First-principles data

With r2SCAN + Kubo-Greenwood on PBEsol geometries, we obtain for randomly distributed Ti vacancies in NTi (space group Fm-3m, no. 225) (Ti-site fraction 24%, overall site fraction 12.0/100, no phonons, direction-averaged) (remark: not checked against measurements; the cells have too few levels near the Fermi level for a sure extrapolation; the true value may be far higher, owing to localization) a residual resistivity of 961 μΩ cm and a residual resistivity per defect concentration of 80 μΩ cm per % of sites.